First-principles data

r2SCAN meta-GGA run on Ni3GeAs (Pmmn) finished: mean Bader basin volume (Ni) = 10.9 Å³, mean Bader basin volume (Ge) = 13.8 Å³, mean Bader basin volume (As) = 16.4 Å³
r2SCAN meta-GGA run on Ge3InSr4 (Pmm2) finished: electrons per atom (filled shells, Ge 4p) = 3.6, band centre from the Fermi level (filled shells, Ge 4p) = -1.96 eV